Computed values

Task: estimate the N12-SX result for the (10-10) surface of InGa3Al2N6 (P31m) (4.8 Å film) (remark: doubtful: it includes the strain energy of another functional's geometry).
Answer: surface energy per unit area 2.13 J/m^2

Q: What does WC give for In on the Zn site (InZn) in ZnTiSiO5 (Cc, monoclinic) (substituted fraction x = 1/4) (remark: doubtful: it includes the strain energy of another functional's geometry)?
A: The substitution energy is 1.29 eV.

Task: estimate the HSE06 result for H on the O site (HO) (site 7 of 9) in δ-SrSiO3 (substituted fraction x = 1/18).
Answer: calculated widest gap in the density of states around EF 5.987 eV and calculated HOMO-LUMO energy gap ΔEHL 0.000 eV

Q: What does PBEsol+DMFT give for Al on the Co site (AlCo) in CoPtO4 (I41md, tetragonal) (substituted fraction x = 1/4)?
A: The largest lasting magnetic moment of any d shell in the paramagnetic regime is 0.112 μ_B and the largest instantaneous d-shell magnetic moment is 1.210 μ_B.

Task: estimate the HSE12s result for the (11-20) surface of LaYGeSe (R3m, rhombohedral) (6.3 Å thick film).
Answer: calculated Eg 0.00 eV

Task: estimate the PBEsol result for Cd5ZnS6 (R3, rhombohedral).
Answer: calculated widest gap in the density of states around EF 1.185 eV and calculated HOMO-LUMO energy gap ΔEHL 1.185 eV

Task: estimate the MS0 result for a sheet of HfTaNb2S8 (C2/m, monoclinic) (number of layers: 1).
Answer: density of states N(E) averaged over approximately EF ± 0.2 eV 0.348 states/eV per atom

Task: estimate the r2SCAN result for the (010) surface of Y2NiGe6 (Amm2, orthorhombic) (7.9 Å thick film).
Answer: surface energy per unit area 1.06 J/m^2

Task: estimate the r²SCAN+rVV10 result for BaZrSiO5 (C2/c, monoclinic).
Answer: calculated widest gap in the density of states around EF 4.566 eV and calculated HOMO-LUMO energy gap ΔEHL 4.566 eV

Task: estimate the MACE-MPA-0 (machine-learned potential) result for the (001) surface of ScTaO4 (P21, monoclinic) (15.4 Å thick film).
Answer: surface energy per unit area 1.54 J/m^2

Q: What does PET-OMAD-S (machine-learned potential) give for Sc4As2PS (Imma, orthorhombic)?
A: The Voigt–Reuss–Hill shear modulus is 57.93 GPa, the VRH-averaged elastic modulus E is 142.9 GPa, the highest phonon frequency at q = 0 for the cell used in the calculation is 304.6 cm^-1, the ΔH_mix relative to Sc4As3S (Cmmm) and Sc4P3S (Cmmm) is 5.436 meV/atom, the Poisson's ratio νH in the Hill approximation is 0.234 and the isotropic aggregate VP is 6.189 km/s.

Task: estimate the PET-MAD-S 1.6 (machine-learned potential) result for Sc6Sb5Te (C2/m, monoclinic).
Answer: average volume per atom 25.7 Å3/atom

Task: estimate the r²SCAN+SOC result for the (11-20) surface of Ag3Cu4 (R-3m, rhombohedral) (4.1 Å thick film) (remark: doubtful: the k-mesh, or the interpolation on it, may be too coarse).
Answer: density of states N(E) averaged over approximately EF ± 0.2 eV 0.254 states/eV per atom

Task: estimate the optB88-vdW result for BaCa3Pd (P63/mmc, hexagonal) (remark: doubtful: it includes the strain energy of another functional's geometry).
Answer: enthalpy of formation -0.31 eV/atom

Q: What does r2SCAN give for the (100) surface of AgCuTeO (P4/nmm, tetragonal) (7.5 Å thick film)?
A: The vacuum work function is 5.27 eV.

Q: What does v2-sregTM give for the (11-20) surface of In2Ga2BAs5 (R3m, rhombohedral) (6.0 Å thick film)?
A: The E_vac − E_CBM is 4.47 eV.

Q: What does r2SCAN give for Pd4Ag3Ga (I4/mmm)?
A: The enthalpy of formation is -0.27 eV/atom.

Q: What does LDA give for Pb on the Na site (PbNa) in NaBaAgSnSe4 (I-4, tetragonal) (substituted fraction x = 1/4) (remark: doubtful: it includes the strain energy of another functional's geometry)?
A: The substitution energy is 2.12 eV.

Task: estimate the PBE0 result for InGa2B2N5 (P1, triclinic).
Answer: calculated Eg 3.96 eV

Q: What does HSE06 give for Mg3CdSn2O8 (Pm, monoclinic)?
A: The Cd–neighbour distance averaged over the 6 closest atoms is 2.321 Å and the Mg–neighbour distance averaged over the 6 closest atoms is 2.167 Å.

Task: estimate the PET-OMAD-S (machine-learned potential) result for a neutral Pt-site vacancy (VPt) (12-fold site) in Pt5TlAs (P4/mmm, tetragonal) (relative to the pure elements, supercell of 28 atoms).
Answer: formation energy E_f 0.47 eV

Task: estimate the HSE06 result for Ge substituting for In (site 2 of 2) in In4GaB2As7 (Imm2) (1 in 8).
Answer: calculated HOMO-LUMO energy gap ΔEHL 0.000 eV

Q: What does PET-OMat-S (machine-learned potential) give for TaTiCo6 (Cmmm)?
A: The ΔH_mix relative to TiCo3 (I4/mmm) and TaCo3 (I4/mmm) is 2.590 meV/atom.

Task: estimate the r2SCAN result for TaW3Mo4 (P2/m, monoclinic).
Answer: W–neighbour distance averaged over the 8 closest atoms 2.745 Å

Task: estimate the LDA result for Se substituting for O (4-fold site) in CaIrO3 (Cmcm) (1 in 18) (remark: doubtful: it includes the strain energy of another functional's geometry).
Answer: substitution energy 5.95 eV

Task: estimate the r2SCAN result for Pt4NiCu5 (C2/m, monoclinic) (remark: doubtful: it includes the strain energy of another functional's geometry).
Answer: enthalpy of formation -0.14 eV/atom

Q: What does r²SCAN+rVV10 give for neutral F in an interstitial position (F(i)) in KMnCl3 (P21/m, monoclinic) (supercell of 30 atoms) (remark: not the ground state)?
A: The net magnetic moment of the simulation cell (spin only) is 29 μ_B and the maximum site-projected spin moment is 4.452 μ_B.

Task: estimate the HSE06 result for Ag on the Si site (AgSi) in ZrSiO4 (I41/amd, tetragonal) (substituted fraction x = 1/6).
Answer: calculated widest gap in the density of states around EF 3.138 eV, calculated HOMO-LUMO energy gap ΔEHL 1.904 eV, net magnetic moment of the simulation cell (spin only) 1 μ_B and maximum site-projected spin moment 0.367 μ_B
In experiments on undoped ZrSiO4 (body-centred tetragonal, I41/amd), the band gap is 6.5 eV (approximate experimental value).

Task: estimate the LDA result for Bi on the W site (BiW) in W2B (I4/mcm, tetragonal) (substituted fraction x = 1/16) (remark: doubtful: it includes the strain energy of another functional's geometry).
Answer: substitution energy 5.01 eV

Q: What does PBEsol give for the (11-20) surface of SrMgCu2Ga2 (P-3m1) (4.3 Å film)?
A: The density of states N(E) averaged over approximately EF ± 0.2 eV is 0.375 states/eV per atom.

Q: What does LDA give for PtPd2Ge4 (P-1)?
A: The density of states N(E) averaged over approximately EF ± 0.4 eV is 0.359 states/eV per atom.

Task: estimate the PBEsol result for Cd on the Zn site (CdZn) in ZnMn3O7 (R-3, rhombohedral) (substituted fraction x = 1/4) (remark: not the ground state).
Answer: net magnetic moment of the simulation cell (spin only) 36 μ_B and maximum site-projected spin moment 2.534 μ_B